DFT results

| Formula | Space group | Theory | Remark | Calculated energy range of the band gap covered by surface states [eV] | Calculated band gap narrowing due to occupied surface states [eV] | Calculated extent of unoccupied surface states into the band gap [eV] |
|---|---|---|---|---|---|---|
| Ag2MgSiTe4 | I-4, tetragonal | a search for surface states (r2SCAN+rVV10) | a learned potential puts a cut that couldn't be used 0.07 J/m² lower | 0.48 | 0.26 | 0.22 |